Calculated properties

B2GP-PLYP-D3(BJ)//ωB97X-D3(BJ) predicts that Zr(SiCl3)Cl3(g) dissociating to ZrCl3(g) and SiCl3(g) (remark: not checked against measurements) has a bond strength (BDE, 0 K) of 2.58 eV.